First-principles data

Ti5Pd6Sn in Immm, No. 71 was studied in DFT-r2SCAN, where its volume equals 15.8 Å³ per atom.
Within DFT-r2SCAN, Ca8La in I4/mmm is found to have a volume of 42.9 Å³ per atom.
NiCu2Zn3 in P4/mmm was studied in DFT-r2SCAN, where its volume equals 12.2 Å³ per atom.
Within DFT-r2SCAN, CaAu2GaAl in I-4m2, No. 119 is found to have a volume of 20.3 Å³ per atom.